Simulation summary

[rev-vdW-DF2] inward migration of atomic nitrogen at the (0001) surface of ruthenium, 5.2 at./nm² of adsorbed N (3 per simulation cell), weakest-bound atom migrating from the shallower (≤ 2.15 Å) to the deeper (2.15–4.3 Å) subsurface region, most stable site in each, others as surface spectators (remark: not checked against measurements): overall barrier (without zero-point energy) = 1.73 eV, zero-point correction to the barrier = -0.02 eV, rate prefactor (300 °C) = 8.1e+12 s⁻¹